formula, case, method, remark, distance of closest approach (at 3 eV) [Å], distance of closest approach (at 10 eV) [Å]
an isolated pair of neutral La and Pb atoms, "lowest electronic state found, head-on collision, by centre-of-mass energy", scalar-relativistic MP2, "not checked against measurements; lacks spin-orbit coupling, which matters here; less sure, as one determinant describes the pair poorly", 2.139, 1.925